According to DFT-PBEsol, ordered Ba0.5Sr0.5In2P2 (space group P2/m) has a K_0 of 55 GPa.
At the DFT-PBEsol level, Cu2CdSiSe2Te2 (space group Fmm2) shows a K_0 of 62 GPa.